DFT results

crystal & symmetry & system & method & remark & result \\
\hline
HfZrO$_{4}$ & Pc & Y$_{\mathrm{Hf}}$-Ga$_{\mathrm{Hf}}$ associate, ordered alloy & HSE & the host may rearrange around Ga_Hf–Y_Hf(+2); the host may rearrange around Ga_Hf–Y_Hf(+1) & transition level above valence band (+2/+1) 0.48 eV; transition level below conduction band (+2/+1) 5.10 eV \\
In$_{4}$Se$_{3}$ & Pnnm & Br$_{\mathrm{Se}}$, 4g position, fractional coordinates 0.34, 0.42, 0, growth environment where the defect forms most readily & r2SCAN+rVV10 with HSE06 band edges & - & formation energy with Fermi level at valence band top (charge +1) -0.21 eV; formation energy with Fermi level at valence band top (charge 0) 0.38 eV \\
6H-Ba$_{3}$NiRu$_{2}$O$_{9}$ & - & - & r2SCAN+U & - & nearest neighbours (Ru–O) 1.90 Å; nearest neighbours (Ni–O) 2.07 Å; nearest neighbours (Ba–O) 2.88 Å \\
BiIrS & P213 & (110) surface, ending in S over Ir, from the bulk band edges & r²SCAN & - & ionization potential 5.04 eV \\
diamond cubic Si & - & Mn$_{\mathrm{i}}$-Au$_{\mathrm{Si}}$ associate & HSE & shallow levels aren't counted & highest stable charge 1 e; lowest stable charge -1 e \\
Hf$_{5}$Al$_{2}$C$_{3}$ & R$\bar{3}$m & (01$\bar{1}$2) surface, outermost layer Al, subsurface Hf, Hf, C and HfC & r²SCAN & - & tensile surface stress averaged over directions 1.6 N/m \\
LaSb$_{5}$O$_{12}$ & R$\bar{3}$m & (0001) surface, outermost layer a half layer of La, subsurface Sb & r²SCAN & - & filled surface states above valence top 0.20 eV; empty surface states below conduction bottom 0.79 eV; tensile surface stress averaged over directions 0.0 N/m \\
ThCr2Si2-type BaRu$_{2}$As$_{2}$ & I4/mmm & single silicon impurity atom & r²SCAN & it replaces As & heat of solution at saturation 0.30 eV; change of volume -0.5 Å³ per solute atom \\
Sc$_{3}$In$_{2}$Ga & P4/mmm & (100) surface, outermost layer a half layer of In$_{2}$Ga, subsurface 3 Sc & r²SCAN & - & surface energy 1.38 J/m² \\
Ca$_{2}$Mg$_{2}$In$_{2}$N & I4$_{1}$/amd & (101) surface, outermost layer Mg, subsurface CaN, Mg and In & r²SCAN & - & tensile surface stress averaged over directions 1.1 N/m \\
GaAlSb$_{2}$ & P$\bar{4}$m2 & V$_{\mathrm{Al}}^{0}$, under aluminum-rich conditions & r2SCAN+rVV10 & - & defect formation energy 2.75 eV \\
Ca$_{3}$Al$_{2}$As$_{4}$ & C2/c & O$_{\mathrm{As}}$, 8f (0.15, 0.09, 0.94) & r2SCAN with HSE06 band edges & further charges may be stable & emission width at 300 K (hole capture at charge -1) 0.44 eV \\
Fe5Ni7 & C2/m & (001) surface, ending in FeNi2 over Fe2Ni & r²SCAN & - & work function 4.63 eV \\
CaAuGa$_{6}$ & P4/mmm & (001) surface, outermost layer Ca, subsurface Ga and, on the other side, outermost layer Ga, subsurface 2 Ga & r²SCAN & - & mean surface energy 0.98 J/m²; mean tensile surface stress averaged over directions 1.0 N/m \\
SrLaGaO$_{4}$ & I4mm & Mg$_{\mathrm{La}}$ & r2SCAN with HSE06 band edges & further charges may be stable & emission width at 300 K (electron capture at charge 0) 0.59 eV \\
Zr$_{8}$Co$_{2}$N & C2/m & - & r²SCAN & - & energy of formation -0.47 eV per atom \\
monoclinic ZrO$_{2}$ & - & Ta$_{\mathrm{Zr}}$-Al$_{\mathrm{Zr}}$ associate & HSE & - & transition level above valence band (+1/0) 0.69 eV; transition level below conduction band (+1/0) 4.52 eV; transition level above valence band (0/-1) 4.80 eV; transition level below conduction band (0/-1) 0.41 eV \\
CsFeBP$_{3}$O$_{11}$ & Pnma & (001) surface, outermost layer 2 O, subsurface O & r2SCAN+U & - & surface energy 0.51 J/m² \\
Bi$_{2}$Si$_{3}$O$_{9}$ & P6$_{3}$/m & O$_{\mathrm{i}}$ & HSE & further charges may be stable & transition level above valence band (0/-1) 1.70 eV; transition level below conduction band (0/-1) 3.38 eV; transition level above valence band (-1/-2) 2.35 eV; transition level below conduction band (-1/-2) 2.73 eV \\
MnFe$_{6}$Ga$_{6}$ & Immm & single silicon impurity atom & r²SCAN & it replaces Ga & heat of solution at saturation 0.19 eV; change of volume -2.4 Å³ per solute atom; solute moment -0.1 μB \\
BaMgTe$_{2}$ & Pnma & N$_{\mathrm{Te}}$, 4c (0.13, 0.25, 0.75) & r2SCAN+rVV10 with HSE06 band edges & - & transition level above valence band (0/-1) 0.42 eV; transition level below conduction band (0/-1) 1.53 eV \\
SrCaSiO$_{4}$ & P2$_{1}$/m & (10$\bar{1}$) surface, outermost layer Ca, subsurface O, from the bulk band edges & r²SCAN & - & ionization potential 4.43 eV \\
anti-K2NiF4-type Ca$_{4}$Bi$_{2}$O & - & Ca$_{\mathrm{i}}$ & HSE & further charges may be stable & transition level above valence band (+2/+1) 1.40 eV; transition level below conduction band (+2/+1) 0.02 eV; transition level above valence band (+1/0) 1.43 eV; transition level below conduction band (+1/0) 0.00 eV \\
BaSr2Zn2Si2 & R-3m & - & r2SCAN+rVV10 & - & magnetisation 0.015 T; spin polarisation at Fermi level -11 % \\
BaSe3 & P-421m & (101) surface, ending in Se over Ba, Se and Se, from the bulk band edges & r2SCAN+rVV10 & - & ionization potential 4.86 eV \\
MoTe$_{2}$ & P$\bar{6}$m2 & F$_{\mathrm{Te}}$, Wyck. 2h, x/a = 1/3, y/b = 2/3, z/c = 0.08 & r2SCAN+rVV10 with HSE06 band edges & - & zero phonon line (hole capture at charge 0) 0.72 eV; relaxation energy (hole capture at charge 0) 0.39 eV; mean phonon energy (hole capture at charge 0) 14 meV; lower bound on the Huang Rhys factor (hole capture at charge 0) 27.3; classical barrier to nonradiative capture (hole capture at charge 0) 0.07 eV \\
Ba3ZnON2 & P4/mmm & (001) surface, ending in Ba over N, from the bulk band edges & r²SCAN & The ionisation energy lies outside the usual range, so it may be wrong & electron affinity 0.40 eV \\
YAB (YAl$_{3}$(BO$_{3}$)$_{4}$) & R32 & Mg$_{\mathrm{Al}}$ & r2SCAN with HSE06 band edges & further charges may be stable & emission width at 300 K (electron capture at charge 0) 0.90 eV \\
LaInO$_{3}$ & P6$_{3}$cm & (10$\bar{1}$0) surface, outermost layer O, subsurface LaInO, O and LaInO$_{3}$ & r²SCAN & - & surface energy 0.95 J/m² \\
BiCuS$_{2}$ & Pnma & F$_{\mathrm{S}}$, 4c (0.38, 0.25, 0.68) & r2SCAN+rVV10 with HSE06 band edges & further charges may be stable & transition level above valence band (+1/0) 1.28 eV; transition level below conduction band (+1/0) 0.01 eV \\
TiNb$_{5}$C$_{4}$ & C2/m & (001) surface, outermost layer Nb, subsurface Nb and C and, on the other side, outermost layer Nb, subsurface C and Nb & r²SCAN & - & mean surface energy 2.89 J/m²; mean tensile surface stress averaged over directions 1.3 N/m \\
Cs$_{5}$FeO$_{4}$ & P2$_{1}$/c & (010) surface, outermost layer Cs, subsurface Cs and Cs & r2SCAN+U+rVV10 & The ionisation energy lies outside the usual range, so it may be wrong & surface energy 0.24 J/m² \\